* amorphous InGaZnO4 of low density (5.53 g/cm³), O atom (bonded to 2 Ga and 1 Zn; 3.86 Å from the defect) at an O vacancy holding two H (charge +2; as one H on metal and a hydroxyl; the missing O was bonded to 1 In, 1 Ga and 1 Zn; nearest metals Zn at 1.9 Å, In at 2.1 Å, Ga at 2.7 Å, Zn at 3.4 Å and Zn at 3.4 Å): HSE06 on r²SCAN geometries (remark: such values missed their lab check; a learned potential made the glass) quadrupole coupling C_Q of ¹⁷O 5.20 MHz
* ZB GaN containing 4.17% zinc and 4.17% silicon (cation basis), σ = 0, single SQS configuration, Ga44Zn2Si2N48: HSE06 on r²SCAN+rVV10 geometries (remark: this method missed its lab check) computed band gap (counting any defect levels) 2.60 eV
* intralayer S interstitial in freestanding monolayer 2H-WS2 under 4% biaxial tensile strain: HSE06 hybrid DFT (remark: the same atoms are lower as another defect; not checked against measurements) formation energy when neutral (from α-S) 4.80 eV, formation energy when neutral (W-rich) 6.09 eV, formation energy when neutral (S-rich) 4.80 eV
* TiSi2 (Fddd), lattice parameters ordered a < b < c: RPBE on rescaled r²SCAN geometries (remark: not checked against measurements) bulk ballistic conductance per area at 300 K (along [100]) 0.661 ×10¹⁵ S/m²
* MoO(NH2)(OH) on Mo/N-terminated β-Mo2N(001): rev-vdW-DF2 (remark: this method missed its lab check) formation energy (against Mo(s), NH3(g), H2O(g) and H2(g)) -2.94 eV
* B2 RuAl (Pm-3m): optB88-vdW//rev-vdW-DF2 harmonic enthalpy of formation at 298 K -0.647 eV/atom
* Ru (0001), bare, reaction AlMe3 → C3H8Al* + H* (by C-H scission; AlMe3 = trimethylaluminium) at a full inhibitor layer of aniline (bound by aniline → C6H6N* + ½ H2; 1.9 per nm²), simulation cell cross-section 1.57 nm²: optB88-vdW//r²SCAN+rVV10 (remark: not checked against measurements; an unconfirmed saddle; other bonds change too) transition-state energy (relative to the separated reactants) -0.84 eV, activation barrier (from the adsorbed state) 0.63 eV, shift of the transition-state energy by the inhibitor (inhibited less uninhibited surface, each at its best site) 0.26 eV
* otherwise H-covered Si0.75Ge0.25(001)-2×1, strained to the lattice of Si (−1.0%), reaction SiH2Cl2(g) → SiH2Cl* + Cl* (dissociative adsorption) at the two atoms of one dimer (bare Si and bare Si), 2.36 nm² cell: HSE06-D3(BJ)//r²SCAN+rVV10 (remark: r2SCAN+rVV10 missed its lab check on barriers; one random arrangement of the alloy) activation barrier (from the adsorbed state) 0.02 eV, transition-state energy (relative to the separated reactants) -0.50 eV, reverse barrier 2.06 eV, overall barrier (largest rise from any state to a later one) 0.02 eV
* CoSi2(111) (bare, Si-Co-Si termination), Sn atom (in C6H18N3Sn; bonded to 3 N, and to Co and 2 Si of the surface) of reacted Sn(NMe2)4 (split into C6H18N3Sn (on Co and Si) and C2H6N (on Si)), 0.91 nm⁻² coverage: RPBE ΔSCF on r²SCAN+rVV10 geometries (remark: its lab check passed, but had no case like this; its calibration, in a metal, may not carry over; other products may be lower) core-level Sn 3d5/2 binding energy (from the Fermi level, calibrated to one measured line) 485.97 eV
* monoclinic ZrO2, Ag interstitial defect: DD-RSH-CAM (remark: a lower state may be missing; this method missed its lab check on levels) zero phonon line (electron capture at charge +2) 4.11 eV, relaxation energy (electron capture at charge +2) 1.53 eV, mean phonon energy (electron capture at charge +2) 63 meV, classical barrier to nonradiative capture (electron capture at charge +2) 1.09 eV, emission peak if radiative (electron capture at charge +2) 2.58 eV, emission width at 300 K (electron capture at charge +2) 0.80 eV
* a-Si3N4 slab terminated by NH2 (4.3 nm⁻²) and NH (4.3 nm⁻²), tricarbonyl(trimethylenemethane)ruthenium adsorbed on a full inhibitor layer of trichloro(propyl)silane (bound by Si(nPr)Cl3 + H* → SiC3H7Cl2* + HCl; 2.6 per nm²), less one molecule per cell,, simulation cell cross-section 1.16 nm²: ωB97M-V//r²SCAN+rVV10 (remark: not checked against measurements; one patch of a glass that a learned potential made; the slab has a lower form) molecular adsorption energy (negative if bound) -0.57 eV
* isolated neutral Sc–I diatomic system, interaction energy as a fraction of the bare internuclear repulsion, lowest state identified: scalar-relativistic r²SCAN (remark: not checked against measurements) screening function (2 Å apart) 9.25e-05, screening function (2.2 Å apart) -0.000284, screening function (2.4 Å apart) -0.000502
* W(NtBu)2(NMe2)2 adsorbed on bare NiSi(010), in the setting Pnma, whose b is the shortest axis, adsorbed without dissociation, 0.44/nm²: r²SCAN+rVV10 (remark: not checked against measurements; partly dissociated, with a bond stretched by over 18%; the thin slab distorts; the surface is metastable, as it has a lower form) adsorption energy (negative if bound) -3.80 eV
* monoclinic HfO2(010) between Mo(110) electrodes, O atom (bonded to 3 Hf at 2.02 to 2.17 Å; 4.4 Å into the monoclinic HfO2(010) from the electrode's outer plane) in a stack: PBEsol ΔSCF on r²SCAN geometries (remark: atoms' shifts narrowly missed their lab check; one small model of the interface; the oxide's binding energies are probably too high) core-level O 1s binding energy (from the Fermi level, calibrated to one measured line) 530.87 eV
* O-site Cl dopant in amorphous InGaZnO (In/Ga/Zn = 1/2/1), O site with nearest neighbors before doping at 1.93, 1.94, 2.01 Å (Zn) and 2.02 Å (Ga), E_C − E_F = 0, energies referred to ½Cl2 and ½O2: DD-PBE0 (remark: a learned potential made the glass; not checked against measurements; one site in one model) formation energy (charge +1) 1.26 eV, formation energy (charge -1) 2.77 eV
* amorphous InGaZnO_x (In/Ga/Zn molar ratio 1/4/1), Ga atom (bonded to 4 O; 2.93 Å from the defect) at an O vacancy holding two H (charge 0; as two H on metals; the missing O was bonded to 1 In and 2 Ga; nearest metals Ga at 2.1 Å, Ga at 2.4 Å, In at 2.5 Å, Ga at 2.9 Å and Ga at 3.3 Å): HSE06 on r²SCAN geometries (remark: such values missed their lab check; a learned potential made the glass) quadrupole coupling C_Q of ⁷¹Ga -11.8 MHz
* H-terminated Si(001)-(2×1), reaction SiH3CH3(g) + H* → SiH2CH3* + H2(g) (exchange with a surface group; the two bonds swap partners) at a surface Ge atom next to Si, slab area 2.36 nm² per cell: HSE06-D3(BJ)//r²SCAN+rVV10 with a CCSD(T) cluster correction (remark: not checked against measurements; a state may be no true minimum) reverse barrier (from the adsorbed products) 2.47 eV
* magnesium- and zirconium-codoped wurtzite AlN, with 8.33% and 8.33% of cation sites occupied, respectively, σ = 0, single SQS configuration, Al40Mg4Zr4N48: HSE06 hybrid DFT (remark: not checked against measurements) lattice constant a 3.176 Å, lattice constant c 4.997 Å
* gas-phase dissociation Zn(OH)(iPr-amd) → Zn(OH) + iPr-amd, iPr-amd: N,N'-diisopropylacetamidinato: PBE0-D3(BJ)//ωB97X-D3(BJ) (remark: not checked against measurements) bond dissociation energy at 0 K 3.61 eV
* the reaction Al(N(CH3)2)F* → AlF* + N(CH3)2* on Al-terminated Al3Ti(110): harmonic transition-state theory on optB88-vdW//rev-vdW-DF2 (remark: the same calculation in rev-vdW-DF2 missed its lab check on barriers) log10 of the forward rate constant in s⁻¹ (200 °C) 3.5, log10 of the forward rate constant in s⁻¹ (300 °C) 5.2, log10 of the forward rate constant in s⁻¹ (400 °C) 6.4, log10 of the backward rate constant in s⁻¹ (300 °C, per site at unit coverages) 8.6
* step Si(CH3)3(OSi(OH)3) + H2O → Si(OH)(CH3)3 + Si(OH)4 in aqueous medium, purely implicit solvation in pure water, undissociated molecules at 1 M: LC-ωPBE-D3(BJ)/SMD//B3LYP-D4 (remark: checked against only a few measurements) Gibbs energy of reaction at 25 °C 8.5 kJ/mol
* gas-phase dissociative ionization e⁻ + NHtBu → NtBu + H⁺ + 2 e⁻, parent molecule: tert-butylaminyl radical: r²SCAN-D4//ωB97X-D3(BJ) (remark: not checked against measurements) thermochemical threshold energy at 0 K 17.18 eV
* gas-phase dissociative electron attachment e⁻ + GeH3(iBu) → GeH3 + iBu⁻: r²SCAN-D4//ωB97X-D3(BJ) (remark: not checked against measurements) thermochemical threshold energy at 0 K 3.01 eV
* wz-CoO(0001) with 5.7 bridging OH nm⁻², as a model of the native oxide on cobalt, reaction MoCl5 → MoCl4* + Cl* at a full inhibitor layer of acetic acid (bound by AcOH + OH* → C2H3O2* + H2O; 5.7 per nm²), less one molecule per cell,, simulation cell cross-section 1.40 nm²: r²SCAN+rVV10 (remark: not checked against measurements; from a constrained structure, not a true saddle; its electronic state is in doubt; the top may be a constrained point on the way into the layer) transition-state energy (relative to the separated reactants) -1.14 eV, shift of the transition-state energy by the inhibitor (inhibited less uninhibited surface, each at its best site) 2.94 eV